Simulation summary

1. amorphous InGaZnO₄ with an amorphous HfO₂ overlayer, Sn on Ga's site (charge +1; 3.3 Å into the amorphous InGaZnO4 from the interface; nearest its centre are Sn at 0.0 Å, O at 2.0 Å and O at 2.0 Å) in a stack: PBEsol on HSE06 geometries (remark: atoms' shifts narrowly missed their lab check; one small model of the interface; includes a wider rearrangement of the stack) defect-induced O 1s core-level binding energy shift (initial-state approximation, single atom at 2.0 Å from the defect centre, lower-valued of 2 groups there) 0.00 eV, initial-state O 1s core-level shift (CLS) in binding energy due to the defect for a single atom at 2.0 Å from its centre (higher in value of 2 inequivalent sites there) 0.49 eV, defect-induced initial-state O 1s binding-energy shift for one atom 2.1 Å from the defect center (3rd highest value among 3 site types at that distance) 0.21 eV, initial-state O 1s core-electron binding energy shift (ΔCEBE) induced by the defect on one atom lying 2.1 Å from its centre, the 2nd of 3 classes at that radius from highest to lowest value 0.44 eV, initial-state contribution to the defect-induced O 1s binding-energy shift ΔEB of an individual atom 2.1 Å from the defect center (algebraically largest of 3 distinct shifts at that distance) 0.97 eV, defect-induced initial-state O 1s core-level shift for one atom 2.2 Å from the defect center -0.26 eV
2. 3C-GaP, Pd-for-Ga substitution, spin state with total moment 2 μB for defect charge +1 and 3 μB for defect charge 0: HSE06 + one-dimensional multiphonon theory (remark: the spin is unsure; from an extrapolated curve; such values missed their lab check badly, and real capture can be far faster) direct MPE hole capture cross section at 300 K (initial charge 0) 3.8e-14 cm², direct MPE hole capture cross section at 150 K (initial charge 0) 5.3e-14 cm², direct MPE hole capture cross section at 450 K (initial charge 0) 2.9e-14 cm², direct multiphonon hole capture coefficient at 300 K for the defect in charge state 0 5.5e-07 cm³/s, apparent activation energy Eσ for hole capture at charge 0, from the cross-section near 300 K -0.01 eV